Calculated properties

Ti3AuH3 (Pm-3n), neutral Ti-on-Au antisite, 28-atom cell / PBEsol+DMFT / largest long-lived d-shell local moment in the paramagnetic state: 0.128 μ_B / maximum instantaneous local moment of a d shell: 1.654 μ_B
SrAgVTe3(100) (P2_1/m, #11), t_film = 7.6 Å / PBEsol+DMFT / largest long-lived d-shell local moment in the paramagnetic state: 2.445 μ_B / maximum instantaneous local moment of a d shell: 2.775 μ_B
MoOBr4 (I4, #79) / PBEsol+DMFT / largest long-lived d-shell local moment in the paramagnetic state: 0.027 μ_B / maximum instantaneous local moment of a d shell: 1.689 μ_B
ZrNi5As (P4/mmm, #123) / PBEsol+DMFT / largest long-lived d-shell local moment in the paramagnetic state: 0.051 μ_B / maximum instantaneous local moment of a d shell: 1.022 μ_B
Sc4CNSe2 (P2/m, #10), substitutional vanadium on the Sc site (next to 2 C and 1 N), on 1 of 16 sublattice sites / PBEsol+DMFT / largest long-lived d-shell local moment in the paramagnetic state: 1.723 μ_B / maximum instantaneous local moment of a d shell: 2.369 μ_B
MoCuAl4 (P4/mmm, #123) / PBEsol+DMFT / largest long-lived d-shell local moment in the paramagnetic state: 0.259 μ_B / maximum instantaneous local moment of a d shell: 1.803 μ_B
manganese distannide (I4/mcm, #140), substitutional Ir on the Sn site, on 1 of 16 sublattice sites / PBEsol+DMFT / largest long-lived d-shell local moment in the paramagnetic state: 3.046 μ_B / maximum instantaneous local moment of a d shell: 3.316 μ_B
La3Co3Sb(0001) (P6_3/m, #176), t_film = 4.2 Å / PBEsol+DMFT / largest long-lived d-shell local moment in the paramagnetic state: 0.160 μ_B / maximum instantaneous local moment of a d shell: 1.377 μ_B
TlSe-type In0.5Ga0.5Te, substitutional Co on the Ga site, on 1 of 8 sublattice sites / PBEsol+DMFT / largest long-lived d-shell local moment in the paramagnetic state: 2.839 μ_B / maximum instantaneous local moment of a d shell: 2.893 μ_B
AgNi5Te8 (I-4m2, #119) / PBEsol+DMFT / largest long-lived d-shell local moment in the paramagnetic state: 0.113 μ_B / maximum instantaneous local moment of a d shell: 1.019 μ_B
Na2Li2RuO4 (C2/m, #12) / PBEsol+DMFT (remark: not the ground state) / largest long-lived d-shell local moment in the paramagnetic state: 1.694 μ_B / maximum instantaneous local moment of a d shell: 2.043 μ_B
Cu2CoGeS4 (I-42m) / PBEsol+DMFT (remark: not the ground state) / largest long-lived d-shell local moment in the paramagnetic state: 2.796 μ_B / maximum instantaneous local moment of a d shell: 2.849 μ_B